We ran rev-vdW-DF2 on an adlayer of CO on Ir(100) (1.19 nm² cell) (remark: the surface itself rearranges; a forced packing, past saturation) and found that its mean adsorption energy per adsorbate at 18.5 per nm² (negative values mean binding) is -0.71 eV. We ran r2SCAN meta-GGA on a Ca-for-Ga substitution next to an interstitial F atom in gallium nitride (GaN) (charge -1, C1 symmetry, local vibrational mode: the 5th highest of 9, mostly of atoms other than the defect's F, in a phonon gap) (remark: its lab check passed, but had no case like this) and found that its isotopic shift in harmonic frequency on replacing ¹⁴N with ¹⁵N at a site 2.36 Å from the defect's F is -9.7 cm⁻¹. When a V_Si defect in the near-interface region of SiO₂-on-Si₀.₇₅Ge₀.₂₅(110) with Si₀.₇₅Ge₀.₂₅ pseudomorphically strained to Si (2.9 Å into Si₀.₇₅Ge₀.₂₅ from interface no. 1, site having 2 Ge and 2 Si atoms as bonding partners) is calculated with r2SCAN meta-GGA (remark: one site in one model; includes a wider rearrangement of the stack; its rebonding leaves an atom further out short of a bond; not converged with the cell's size; the same calculation in HSE06 missed its lab check), the ε(0/-2) − E_VBM, Si₀.₇₅Ge₀.₂₅ is 0.50 eV. We ran ωB97X-D3(BJ) on the transition state of the gas-phase ligand exchange Sn(CH3)4 + Si(CH3)3(N(CH3)2) → Sn(N(CH3)2)(CH3)3 + Si(CH3)4 (singlet path) and found that its forming Si–C bond length is 2.30 Å and its Si–C Mayer bond order (forming bond) is 0.58. We ran LAK on r2SCAN geometries on a Ga atom (bonded to 4 O; 3.13 Å from the defect) at an O vacancy (charge 0; the missing O was bonded to 1 In and 2 Ga; nearest metals Ga at 1.5 Å, Ga at 1.6 Å, In at 2.3 Å, Zn at 2.9 Å and Zn at 2.9 Å) in amorphous In-Ga-Zn-O (In:Ga:Zn = 1:2:1) (remark: such values missed their lab check; a learned potential made the glass) and found that its ⁷¹Ga C_Q is -8.0 MHz. When an O atom (bonded to 4 Zn; 3.93 Å from the defect) at interstitial H (charge -1; as a hydroxyl; nearest metals Zn at 2.4 Å, Zn at 2.4 Å, Zn at 2.4 Å, Zn at 2.6 Å and Zn at 2.7 Å) in amorphous In-Zn-O with In:Zn = 1:5 is calculated with r2SCAN meta-GGA (remark: not checked against measurements; a learned potential made the glass; metals trap two of the electrons, and in HSE06 such forms are almost never as stable as charge +1; includes a lasting rearrangement of the glass; without the cell's charged background, about 0.2 eV higher per unit of positive charge; with the core hole its sign may differ), the initial-state O 1s core-level binding energy shift relative to the O average in the defect-free film is 0.04 eV and the O 1s binding energy shift without final-state effects, relative to the same atom in the absence of the defect is -0.10 eV. When an As vacancy near the interface of Al2O3 on As-terminated GaAs(001) (0.7 Å into the GaAs from interface 1, the upper As-terminated (001) face of GaAs against Al2O3, at a site bonded to 2 Al + 2 Ga) is calculated with HSE06 hybrid DFT (remark: one site in one model; one charge is only metastable; includes a wider rearrangement of the stack; the defect moves or rebonds away from this site; the carrier is trapped on other atoms nearby; this method missed its lab check; includes rebonding), the vertical transition level relative to the valence band maximum of GaAs, q = -2 → -1 is 0.30 eV, the relaxation energy after the vertical transition from charge -2 to -1 is 1.27 eV and the mass-weighted displacement ΔQ between charge states -1 and -2 is 34.3 amu^½ Å. When Si on Al's site next to Ti on Al's site in wurtzite AlN (P63mc) (in its lowest form at each charge) is calculated with HSE06 hybrid DFT (remark: not checked against measurements), the (0/-1) charge transition level above the VBM at -1.5% hydrostatic volume change is 5.555 eV, the (0/-1) charge transition level above the VBM at +1.5% hydrostatic volume change is 5.474 eV, the CTL (0/-1) referenced to the valence band edge, -2% in-plane biaxial strain on (001) is 5.723 eV, the ε(0/-1) − E_VBM for the lowest-energy orientation under [100] uniaxial stress at -1% strain is 5.556 eV and the ε(0/-1) − E_VBM for the lowest-energy orientation under [100] uniaxial stress at +1% strain is 5.476 eV. When the etch step (*O)SiF3 + HCl(g) + NH3(g) → *OH + NH3(g) + SiClF3(g) (HCl breaking the last Si-O back bond, with NH3 as the proton's relay; once the site has reacted with 2 HF) on low-cristobalite SiO₂(101) carrying 4.9 single silanol (≡Si–OH) sites per nm² (cell area 1.63 nm²) is calculated with transition-state theory on r2SCAN+rVV10 (remark: this method missed its lab check on barriers; a higher saddle may lie on the way; a proton is already shared or passed in the adsorbed state; the products lie above the transition state; the saddle covers only a later part of the step), the log10 of the rate constant in s⁻¹ for passage from the adsorbed state through the TS at 25 °C is -12.4, the log10 of the rate constant in s⁻¹ for passage from the adsorbed state through the TS at 250 °C is -1.8 and the log10 of the rate constant in s⁻¹ for passage from the adsorbed state through the TS at 600 °C is 3.9. We ran r2SCAN with half a core hole on an O atom (neighbours In at 2.01 Å (which has 6 O), In at 2.10 Å (6 O), In at 2.11 Å (6 O)) in amorphous In-Ga-Zn oxide (In:Ga:Zn = 10:1:1) (defect-free, quenched sample 7, 1 eV broadening, energy scale calibrated to ZnO's measured peak) (remark: such values missed their lab check; a learned potential made the glass) and found that its O K-edge absorption onset at a cross section of 0.25 Mb is 530.93 eV, its center of mass of the O K-edge XAS spectrum between 528 and 548 eV is 538.77 eV, its O K-edge XAS peak position (1st of 5 peaks) is 532.8 eV, its O K-edge absorption peak energy (2nd of 5 peaks) is 536.4 eV, its O K-edge XANES peak position (peak 3 of 5) is 539.2 eV and its 4th peak energy in O K-XANES (of 5 peaks) is 542.5 eV. We ran PBEsol on r2SCAN geometries on Re diffusing by the vacancy mechanism in ruthenium aluminide (RuAl) (No. 221) (begun from Re on an Ru site and an Ru vacancy, lowest pair configuration with Re relocated to an Al site) (remark: not checked against measurements; the host rearranges differently round the pair and the lone vacancy) and found that its solute–vacancy binding enthalpy at 0 K (positive when the pair is bound) is 0.09 eV. We ran HISS on a Sr-for-Hf substitution next to an interstitial Li atom in monoclinic hafnium oxide (No. 14) (spin state with total moment 0 μB for defect charge +1 and 1 μB for defect charge 0) (remark: one charge is never the lowest (negative U); such values missed their lab check) and found that its vertical luminescence energy for conduction-band electron capture, initial defect charge +1 is 0.11 eV. When cleavage fracture on a (111) plane decorated with Sn_Cu substitutional defects in copper (Cu) (No. 225) (Sn areal density 18.09 nm⁻², i.e. 1 per 2D primitive cell, uncharged cell, interlayer spacing 2.06 Å at the cut) is calculated with r2SCAN+rVV10 on r2SCAN geometries (remark: not checked against measurements), the change in rigid work of separation per Sn atom relative to the pure crystal is -0.65 eV, the rigid-block cohesive strength estimated at the separation of maximum traction in r2SCAN is 9.07 GPa and the relative change in cohesive strength vs. the pure crystal (estimated at the r2SCAN peak-stress separation) is -62.3 %. When gaseous NiS (name: nickel monosulfide) is calculated with G0W0@ωB97X-D3(BJ)//ωB97X-D3(BJ) (remark: not checked against measurements), the ionization energy of occupied level 1, counted from the highest, degenerate levels grouped is 8.9 eV, the ionization energy of occupied level 2, counted from the highest, degenerate levels grouped is 9.0 eV, the ionization energy of occupied level 3, counted from the highest, degenerate levels grouped is 9.1 eV, the ionization energy of occupied level 4, counted from the highest, degenerate levels grouped is 9.2 eV, the ionization energy of occupied level 5, counted from the highest, degenerate levels grouped is 9.3 eV and the ionization energy of occupied level 6, counted from the highest, degenerate levels grouped is 9.4 eV. When Au on Si's site next to Sb on Si's site in diamond cubic Si (Fd-3m) (charge 0, spin 1, about C3v symmetry, nucleus: Si with 4 Si at 2.36 Å, 7.69 Å from the atom with the most spin, mean of 6 alike) is calculated with DD-PBE0 on HSE06 geometries (remark: the ground state is unsure; the isotropic part lacks core polarization), the A_iso(²⁹Si) is -3.67 MHz and the silicon-29 dipolar hyperfine coupling constant (A∥ − A_iso)/2 is -1.02 MHz. When S on a lattice site next to S on a lattice site in germanium (Ge) (lowest formation energy configuration for each q) is calculated with r2SCAN meta-GGA, the relaxation volume of the defect with charge +2, electron chemical potential at the VBM is 6.1 Å3, the relaxation volume in charge state +2 with the Fermi level at the conduction band minimum is 21.0 Å3, the dE_f/dε_∥ ((001) biaxial strain, tension positive, charge state +2, E_F = E_VBM) is -35 meV/%, the dE_f/dε for uniaxial stress ∥ [110] (ε > 0 in tension, q = +2, E_F = E_VBM, min. over orientations) is -77 meV/% and the upper limit over orientations of the formation energy vs. tensile strain slope, uniaxial stress along [110], charge +2, Fermi energy at the valence band edge is 42 meV/%. We ran r2SCAN with semicore states on an O atom (bonded to 4 In at 2.13 to 2.35 Å) in non-crystalline In₂O₃ (quenched sample no. 5, free of defects) (remark: such values missed their lab check; a learned potential made the glass) and found that its NQCC C_Q for ¹⁷O is -1.37 MHz. We ran RPBE ΔSCF on r2SCAN+rVV10 geometries on a Cl atom (in Cl4W; bonded to W, and to Ti of the surface; one of 4 alike) of reacted WCl6 (split into Cl4W (on N and Ti) and 2 × Cl (on Ti)) on bare TiN (100) substrate (surface coverage 0.86 nm⁻²) (remark: not checked against measurements; other products may be lower) and found that its Cl 2p3/2 BE shift (after adding the work function of the surface without adsorbates, reference: Cl attached to W in WCl₆ vapor) is -3.82 eV. We ran CCSD(T)//ωB97X-D3(BJ) on the gas-phase abstraction SiH(CH3)3 + Cl → Si(CH3)3 + HCl (remark: the same calculation in ωB97M-V missed its lab check on activation energies; the saddle lies below the separated products) and found that its doublet TS enthalpy relative to isolated reactants (T = 298 K) is -50.0 kJ/mol. We ran rev-vdW-DF2//r2SCAN+rVV10 on the reaction N(surface) + 3/2 Cl2(g) → 3 Cl(surface) + 1/2 N2(g) on initially bare NbN(100), after replacing 2.6 N per nm² by 3 Cl each (0.78 nm² cell) (remark: not checked against measurements) and found that its average ΔE of reaction over the coverage range from zero to the present coverage is -4.93 eV. When H₃O⁺-assisted cleavage of the Si–N bond by HF in water for the SiF₃-N(CH₃)SiH₃ cluster model of SiCN (explicit solvation by 3 extra waters, 1 molar etchant in preassociated form, associative channel, distinct from the lowest channel identified) is calculated with r2SCAN-D4/SMD//B3LYP-D4 (remark: this method missed its lab check; rough, as a constrained structure stands in for a saddle; ωB97M-V's Si-N barriers are far below those from measured etch rates), the Gibbs energy of activation at 25 °C taken as the largest increase from the reactants or any preceding minimum is 53.5 kJ/mol. When Be on B's site next to a vacancy of B in BN (F-43m) (in the lowest form on its migration path) is calculated with GGA-PBEsol (remark: the pair may not be bound; not checked against measurements), the relaxation volume of the defect with charge -4, electron chemical potential at the VBM is 7.0 Å3 and the relaxation volume in charge state -4 with the Fermi level at the conduction band minimum is 5.2 Å3. When an O atom (bonded to 3 In; to 4 In without the defect; 1.88 Å from the defect) at interstitial H (charge +1; as a hydroxyl; nearest metals In at 2.6 Å, In at 2.6 Å, In at 2.6 Å, In at 2.8 Å and In at 3.4 Å) in amorphous In-Zn oxide (In:Zn = 5:1) is calculated with r2SCAN meta-GGA (remark: such values missed their lab check; a learned potential made the glass), the NQCC C_Q for ¹⁷O is 3.43 MHz and the η_Q is 0.81. We ran r2SCAN on r2SCAN+rVV10 geometries on a Cl atom (in Cl3Hf; bonded to Hf; Cl-Hf 2.29 Å) of the adsorbed product of the step HfCl4 → HfCl3* + Cl* on bare InAs (110) substrate (surface coverage 0.64 nm⁻²) (remark: the product may have lower forms) and found that its ground-state q_Bader(Cl) is -0.56 e, its Q_Bader of Cl (final state, incl. core-hole charge) is 0.11 e and its change in adsorbate Bader electron population from the ground state to the core-hole state (overestimates electron transfer) is 0.37. When a Si atom (bonded to 3 H and N, and to 2 O of the surface) of intact adsorbed trisilylamine on hydroxylated (-111) face of monoclinic-phase ZrO₂ bearing 4.5 bridging OH groups per square nanometer (surface coverage 0.75 nm⁻²) is calculated with HSE06 ΔSCF on r2SCAN+rVV10 geometries (remark: its lab check passed, but had no case like this), the Si 2p3/2 core ionization energy (relative to the vacuum level of the surface with no adsorbate, calibrated using one experimental peak) is 105.62 eV. When the gas-phase abstraction W((CH3)3CN)2(N(CH3)2)2 + H → W(CH3C(CH2)(CH3)N)((CH3)3CN)(N(CH3)2)2 + H2 is calculated with PW6B95-D3(BJ)//ωB97X-D3(BJ) (remark: the same calculation in ωB97M-V missed its lab check on transition metals' reaction enthalpies), the ΔH_rxn at 298 K is -4.9 kJ/mol. When a Mg-for-Si substitution in rhodium silicide (RhSi) (No. 62) is calculated with optB86b-vdW on r2SCAN geometries (remark: not checked against measurements), the solution energy of Mg relative to bulk Mg and bulk Si is 1.35 eV. We ran LAK on r2SCAN geometries on an O atom (bonded to 4 In; to 3 In without the defect; 3.55 Å from the defect) at interstitial H (charge -1; as a hydroxyl; nearest metals Zn at 2.5 Å, In at 2.6 Å, In at 2.6 Å, Ga at 2.6 Å and In at 2.9 Å) in amorphous In-Ga-Zn-O (In:Ga:Zn = 3:1:1) (remark: such values missed their lab check; a learned potential made the glass; metals trap two of the electrons, and in HSE06 such forms are almost never as stable as charge +1; includes a lasting rearrangement of the glass) and found that its NQCC C_Q for ¹⁷O is 4.11 MHz. When polar Pca2₁ HfO₂ containing In on 6.25% of cation sites together with compensating O-site vacancies on 1.56% of O sites ((111) thin film, in-plane biaxial strain -2%, one Hf₃₀In₂O₆₃ quasirandom supercell, homogeneous ferroelectric switching with the path passing through the tetragonal polymorph) is calculated with r2SCAN+rVV10 (remark: the tetragonal structure is distorted), the V_TS per cation is 33.26 Å3 and the calculated band gap (at the transition state) is 3.78 eV. When H at a vacancy trap site in tantalum (Ta) (No. 136) (minimum-energy V_Ta site, H neighbors: 4 Ta) is calculated with r2SCAN meta-GGA, the minimum H-Ta distance is 2.00 Å and the H–vacancy distance (vacancy on the nearest ideal Ta site) is 1.56 Å. When gaseous ZnEt(NHtBu) (name: (tert-butylamido)(ethyl)zinc) is calculated with binary-encounter-Bethe (BEB) theory on G0W0 levels//ωB97X-D3(BJ) (remark: not checked against measurements), the total ionization cross section at an incident electron energy of 70 eV is 23.2 Å², the total ionization cross section at an incident electron energy of 100 eV is 22.9 Å², the total ionization cross section at an incident electron energy of 200 eV is 18.7 Å², the total ionization cross section at an incident electron energy of 500 eV is 11.4 Å² and the total ionization cross section at an incident electron energy of 1000 eV is 7.05 Å². We ran LAK with a full core hole on r2SCAN geometries on an O atom (neighbours Ga at 1.95 Å (which has 5 O), Zn at 1.99 Å (4 O), In at 2.13 Å (6 O); 3.48 Å from the defect) at an O vacancy (charge 0; the missing O was bonded to 1 In and 2 Ga; nearest metals In at 1.4 Å, Ga at 2.0 Å, Ga at 2.5 Å, Zn at 3.5 Å and Ga at 3.5 Å) in amorphous In-Ga-Zn-O (In:Ga:Zn = 2:3:1) (broadened by 1 eV, energy scale aligned to the experimental peak of ZnO) (remark: not checked against measurements; a learned potential made the glass) and found that its O K-edge peak absorption cross section (single peak) is 1.34 Mb.